DFT results

r²SCAN run on a-In–Ga–Zn–O with cation ratio In:Ga:Zn = 2:1:1, O atom (bonded to 2 Ga and 2 Zn; 2.62 Å from the defect) at an O vacancy holding one H (charge +1; as H on metal; the missing O was bonded to 2 Ga and 1 Zn; nearest metals Ga at 1.9 Å, Zn at 1.9 Å, Ga at 2.4 Å, Ga at 2.4 Å and Ga at 3.4 Å) (remark: not checked against measurements; a learned potential made the glass; without the cell's charged background, about 0.2 eV higher per unit of positive charge; with the core hole its sign may differ) finished: initial-state O 1s binding energy relative to the average for oxygen in the defect-free film = 0.48 eV, initial-state O 1s core-level binding energy shift relative to the same atom in the defect-free structure = 0.07 eV
r²SCAN run on amorphous indium zinc oxide with an atomic In:Zn ratio of 1:1, O atom (bonded to 3 In and 1 Zn; 3.30 Å from the defect) at an O vacancy (charge 0; the missing O was bonded to 2 In and 2 Zn; nearest metals Zn at 1.6 Å, In at 2.0 Å, Zn at 2.1 Å, In at 2.3 Å and Zn at 3.4 Å) (remark: not checked against measurements; a learned potential made the glass; it may ionize in a larger cell; with the core hole its sign may differ) finished: initial-state O 1s binding energy relative to the average for oxygen in the defect-free film = 0.06 eV, initial-state O 1s core-level binding energy shift relative to the same atom in the defect-free structure = -0.07 eV
r²SCAN run on amorphous InGaZnO4 generated with a cooling rate of 270 K/ps, O atom (bonded to 3 Ga; 2.77 Å from the defect) at an O vacancy holding one H (charge +1; as H on metal; the missing O was bonded to 1 In, 1 Ga and 2 Zn; nearest metals Ga at 1.9 Å, Zn at 2.4 Å, Zn at 2.5 Å, In at 2.8 Å and Ga at 3.3 Å) (remark: not checked against measurements; a learned potential made the glass; without the cell's charged background, about 0.2 eV higher per unit of positive charge; with the core hole its sign may differ) finished: initial-state O 1s binding energy relative to the average for oxygen in the defect-free film = 0.75 eV, initial-state O 1s core-level binding energy shift relative to the same atom in the defect-free structure = -0.01 eV
r²SCAN run on amorphous indium zinc oxide with an atomic In:Zn ratio of 1:3, O atom (bonded to 2 In and 2 Zn; 3.05 Å from the defect) at an O vacancy holding two H (charge +2; as one H on metal and a hydroxyl; the missing O was bonded to 1 In and 3 Zn; nearest metals Zn at 2.0 Å, Zn at 2.3 Å, Zn at 2.4 Å, In at 2.4 Å and Zn at 3.2 Å) (remark: not checked against measurements; a learned potential made the glass; without the cell's charged background, about 0.2 eV higher per unit of positive charge; with the core hole its sign may differ) finished: initial-state O 1s binding energy relative to the average for oxygen in the defect-free film = -0.07 eV, initial-state O 1s core-level binding energy shift relative to the same atom in the defect-free structure = 0.06 eV
r²SCAN run on a-In–Ga–Zn–O with cation ratio In:Ga:Zn = 1:1:2, O atom (bonded to 2 In and 2 Zn; 3.19 Å from the defect) at an O vacancy holding one H (charge -1; as H on metal; the missing O was bonded to 2 In and 2 Zn; nearest metals In at 1.7 Å, Zn at 1.9 Å, Zn at 2.0 Å, Zn at 2.6 Å and Zn at 3.3 Å) (remark: not checked against measurements; a learned potential made the glass; it may ionize in a larger cell; metals trap two of the electrons, and in HSE06 such forms are almost never as stable as charge +1; includes a lasting rearrangement of the glass; without the cell's charged background, about 0.2 eV higher per unit of positive charge; with the core hole its sign may differ) finished: initial-state O 1s binding energy relative to the average for oxygen in the defect-free film = -0.15 eV, initial-state O 1s core-level binding energy shift relative to the same atom in the defect-free structure = -0.22 eV
r²SCAN run on a-In–Ga–Zn–O with cation ratio In:Ga:Zn = 1:3:2, O atom (bonded to 2 Ga and 1 Zn; 2.85 Å from the defect) at an O vacancy holding one H (charge -1; as H on metal; the missing O was bonded to 3 Ga; nearest metals Ga at 1.6 Å, Ga at 1.8 Å, Ga at 2.1 Å, Ga at 3.4 Å and Ga at 3.6 Å) (remark: not checked against measurements; a learned potential made the glass; metals trap two of the electrons, and in HSE06 such forms are almost never as stable as charge +1; without the cell's charged background, about 0.2 eV higher per unit of positive charge; with the core hole its sign may differ) finished: initial-state O 1s binding energy relative to the average for oxygen in the defect-free film = -0.48 eV, initial-state O 1s core-level binding energy shift relative to the same atom in the defect-free structure = -0.27 eV
r²SCAN run on a-In–Ga–Zn–O with cation ratio In:Ga:Zn = 4:1:1, O atom (bonded to 4 In; 2.70 Å from the defect) at an O vacancy holding one H (charge +1; as H on metal; the missing O was bonded to 3 In and 1 Ga; nearest metals In at 2.2 Å, In at 2.2 Å, In at 2.3 Å, Ga at 2.4 Å and In at 3.1 Å) (remark: not checked against measurements; a learned potential made the glass; without the cell's charged background, about 0.2 eV higher per unit of positive charge; with the core hole its sign may differ) finished: initial-state O 1s binding energy relative to the average for oxygen in the defect-free film = 0.39 eV, initial-state O 1s core-level binding energy shift relative to the same atom in the defect-free structure = 0.27 eV
r²SCAN run on amorphous Ga-Zn oxide (Ga:Zn = 1:2), O atom (bonded to 2 Ga and 2 Zn; 3.59 Å from the defect) at interstitial H (charge +1; as a hydroxyl; nearest metals Ga at 2.4 Å, Zn at 2.5 Å, Zn at 2.5 Å, Zn at 2.6 Å and Zn at 2.8 Å) (remark: not checked against measurements; a learned potential made the glass; includes a lasting rearrangement of the glass; without the cell's charged background, about 0.2 eV higher per unit of positive charge; with the core hole its sign may differ) finished: initial-state O 1s binding energy relative to the average for oxygen in the defect-free film = 0.24 eV, initial-state O 1s core-level binding energy shift relative to the same atom in the defect-free structure = 0.24 eV
r²SCAN run on a-In–Ga–Zn–O with cation ratio In:Ga:Zn = 5:1:3, O atom (bonded to 2 In and 2 Zn; 2.77 Å from the defect) at interstitial H (charge -1; as H on metal; nearest metals In at 1.8 Å, In at 2.3 Å, In at 2.4 Å, Zn at 2.7 Å and In at 3.4 Å) (remark: not checked against measurements; a learned potential made the glass; usually not the lowest form at this charge; includes a lasting rearrangement of the glass; without the cell's charged background, about 0.2 eV higher per unit of positive charge; with the core hole its sign may differ) finished: initial-state O 1s binding energy relative to the average for oxygen in the defect-free film = -0.02 eV, initial-state O 1s core-level binding energy shift relative to the same atom in the defect-free structure = -0.09 eV
r²SCAN run on amorphous gallium zinc oxide with an atomic Ga:Zn ratio of 5:1, O atom (bonded to 3 Ga; 3.18 Å from the defect) at interstitial H (charge +1; as a hydroxyl; nearest metals Ga at 2.4 Å, Ga at 2.6 Å, Ga at 2.6 Å, Ga at 2.8 Å and Ga at 3.4 Å) (remark: not checked against measurements; a learned potential made the glass; includes a lasting rearrangement of the glass; without the cell's charged background, about 0.2 eV higher per unit of positive charge; with the core hole its sign may differ) finished: initial-state O 1s binding energy relative to the average for oxygen in the defect-free film = -0.41 eV, initial-state O 1s core-level binding energy shift relative to the same atom in the defect-free structure = 0.01 eV
r²SCAN run on a-In–Ga–Zn–O with cation ratio In:Ga:Zn = 2:2:1, O atom (bonded to 3 In and 1 Zn; 3.24 Å from the defect) at interstitial H (charge -1; as H on metal; nearest metals In at 1.9 Å, In at 2.0 Å, Zn at 2.5 Å, Ga at 2.7 Å and Zn at 3.1 Å) (remark: not checked against measurements; a learned potential made the glass; usually not the lowest form at this charge; includes a lasting rearrangement of the glass; without the cell's charged background, about 0.2 eV higher per unit of positive charge; with the core hole its sign may differ) finished: initial-state O 1s binding energy relative to the average for oxygen in the defect-free film = 0.38 eV, initial-state O 1s core-level binding energy shift relative to the same atom in the defect-free structure = 0.23 eV
r²SCAN run on a-In–Ga–Zn–O with cation ratio In:Ga:Zn = 10:1:1, O atom (bonded to 3 In; 3.18 Å from the defect) at interstitial H (charge -1; as a hydroxyl; nearest metals Zn at 2.5 Å, In at 2.6 Å, In at 2.6 Å, In at 3.0 Å and In at 3.3 Å) (remark: not checked against measurements; a learned potential made the glass; it may ionize in a larger cell; metals trap two of the electrons, and in HSE06 such forms are almost never as stable as charge +1; without the cell's charged background, about 0.2 eV higher per unit of positive charge; with the core hole its sign may differ) finished: initial-state O 1s binding energy relative to the average for oxygen in the defect-free film = -0.09 eV, initial-state O 1s core-level binding energy shift relative to the same atom in the defect-free structure = -0.10 eV
r²SCAN run on amorphous indium gallium oxide with an atomic In:Ga ratio of 3:1, O atom (neighbours Ga at 1.98 Å (which has 4 O), In at 2.13 Å (5 O), In at 2.24 Å (6 O), In at 2.25 Å (6 O); 2.62 Å from the defect) at an O vacancy holding two H (charge 0; as two H on metals; the missing O was bonded to 2 In and 2 Ga; nearest metals Ga at 2.1 Å, In at 2.1 Å, Ga at 2.2 Å, In at 2.5 Å and Ga at 3.3 Å) (remark: not checked against measurements; a learned potential made the glass; with the core hole its sign may differ) finished: initial-state O 1s binding energy relative to the average for oxygen in the defect-free film = 0.30 eV, initial-state O 1s core-level binding energy shift relative to the same atom in the defect-free structure = 0.29 eV
r²SCAN run on a-In–Ga–Zn–O with cation ratio In:Ga:Zn = 2:1:2, O atom (bonded to 2 In, 1 Ga and 1 Zn; 3.67 Å from the defect) at interstitial H (charge -1; as a hydroxyl; nearest metals Ga at 2.3 Å, In at 2.4 Å, In at 2.6 Å, Zn at 2.7 Å and In at 2.9 Å) (remark: not checked against measurements; a learned potential made the glass; metals trap two of the electrons, and in HSE06 such forms are almost never as stable as charge +1; without the cell's charged background, about 0.2 eV higher per unit of positive charge; with the core hole its sign may differ) finished: initial-state O 1s binding energy relative to the average for oxygen in the defect-free film = 0.21 eV, initial-state O 1s core-level binding energy shift relative to the same atom in the defect-free structure = -0.28 eV
r²SCAN run on amorphous gallium zinc oxide with an atomic Ga:Zn ratio of 2:1, O atom (bonded to 2 Ga and 1 Zn; 3.94 Å from the defect) at an O vacancy (charge 0; the missing O was bonded to 2 Ga and 1 Zn; nearest metals Ga at 1.5 Å, Ga at 1.7 Å, Zn at 2.2 Å, Ga at 3.2 Å and Ga at 3.3 Å) (remark: not checked against measurements; a learned potential made the glass; with the core hole its sign may differ) finished: initial-state O 1s binding energy relative to the average for oxygen in the defect-free film = 0.00 eV, initial-state O 1s core-level binding energy shift relative to the same atom in the defect-free structure = 0.04 eV
r²SCAN run on a-In–Ga–Zn–O with cation ratio In:Ga:Zn = 3:1:2, O atom (bonded to 3 In; 2.93 Å from the defect) at an O vacancy (charge 0; the missing O was bonded to 3 In and 1 Zn; nearest metals Zn at 1.6 Å, In at 1.9 Å, In at 2.5 Å, In at 2.9 Å and In at 3.1 Å) (remark: not checked against measurements; a learned potential made the glass; it may ionize in a larger cell; with the core hole its sign may differ) finished: initial-state O 1s binding energy relative to the average for oxygen in the defect-free film = -0.04 eV, initial-state O 1s core-level binding energy shift relative to the same atom in the defect-free structure = 0.02 eV